DFT results

formula; space group; theory; calculated Eg [eV]
NaSc2F7; Cmmm; HSE06; 8.38
YH2Br; R-3m; HSE06; 2.40
Li2CdP4O12; #62; r2SCAN; 5.51
Cs2AgBi; #63; HSE06; 1.46
HgSnI2; #160; HSE06; 1.92
Ba3Bi2ThO9; #164; HSE06; 0.00
Ce3AlVS7; #173; r2SCAN; 0.94
K2LiAlH6; R-3m; HSE06; 3.70
CsLiTl2Cl8; #155; HSE06; 3.50
AgCuGa2O4; #187; HSE06; 1.64
Mn3Ni9Ga3Al; #221; r2SCAN; 0.00
CuSO4·H2O; P-1; HSE06; 4.24
Ag2HfF8; #164; HSE06; 2.75
Sb2Po2Se; #166; r2SCAN+rVV10; 0.00
TlCaSeCl; #160; HSE06; 3.12
GeSi7O16; #152; HSE06; 7.30
Cr3Se2S2; C2/m; HSE06; 0.00
Mg4ZrAu5; #123; r2SCAN; 0.00
TlVO2(SO4)·3H2O; #4; r2SCAN; 2.97
HfNbZn; #38; r2SCAN; 0.00
Sr2FeAmO6; #225; HSE06; 2.40
La2LuSbO7; #74; r2SCAN; 3.16
RbV2SbO8; #12; HSE06; 4.36
PtAgAu3; C2/c; HSE06; 0.00